Compound & Space group & Case & Functional & Remark & Calculated band gap [eV] & expt. \\
\hline
ClIMg$_4$N$_2$ & R$\bar{3}$m & - & HSE06 & - & 1.36 & - \\
In$_2$N$_4$ScY & C2/m & +1.2% biaxial strain in the (001) plane & LDA & - & 1.64 & - \\
Ni$_2$O$_6$PbSn & R3 & - & PBEsol & - & 0.00 & - \\
LiSrCuClF5 & P1 & - & HSE06 & - & 2.59 & - \\
Pt$_2$SSe$_5$Ta & P3m1 & +1.6% biaxial strain in the (0001) plane & LDA & - & 0.00 & - \\
wurtzite BP & - & +3% uniaxial strain along [11-20] & GW (G0W0 from HSE06) & - & 1.56 & unstrained BP (F-43m): band gap 2.0 eV (298 K) \\
Si$_2$TiW$_2$Zr & P4mm & - & WC & - & 0.00 & - \\
CaGeRu$_3$Sn & P$\bar{6}$m2 & - & HSE06 & - & 0.00 & - \\
K2CuGaF6 & C2/m & - & HSE06 & - & 4.64 & - \\
Mn$_2$O$_6$Zr & P$\bar{3}$1m & at 10 GPa & HSE06 & not the ground state & 3.69 & - \\
GeNi$_2$Sc$_2$ & Immm & - & optB88-vdW & - & 0.00 & - \\
FeNiSb & P$\bar{6}$2m & - & r2SCAN+rVV10 & not the ground state & 0.00 & - \\
Mg2SnGeN4 & Pmn21 & - & HSE06 & - & 2.78 & - \\
Ba$_2$CaGeTe$_4$ & P2/m & on the lattice of Ba2CaSnTe4 & r2SCAN & - & 1.95 & - \\
Al$_4$NbTi & F$\bar{4}$3m & - & WC & - & 0.00 & - \\
AsS$_3$Zn & C2/m & +0.5% biaxial strain in the (001) plane & DD-r2SCANH & - & 2.98 & - \\
Ir$_3$Ni$_5$Ta$_4$ & C2/m & - & LDA (VWN) & - & 0.00 & - \\
BGaNP & P3m1 & -1.5% biaxial strain in the (10-10) plane & rev-vdW-DF2 & - & 0.50 & - \\
IrCuAl3 & I4mm & - & HSE06 & - & 0.00 & - \\
Cu$_2$Ir & P$\bar{6}$2m & - & HSE06 & - & 0.00 & - \\
CdCl$_3$FRb$_2$ & Immm & - & DD-r2SCANH & - & 7.17 & - \\
FH$_2$K$_2$Rb & I4/mmm & +1.5% biaxial strain in the (001) plane, other dimensions held & HSE06 & - & 4.83 & - \\
Ag4RhCu & I422 & on the lattice of Mg4RhCu & HSE06 & - & 0.00 & - \\
Ni$_2$SiTi & P6$_3$/mmc & on the lattice of ScNi2Si & r2SCAN & - & 0.00 & - \\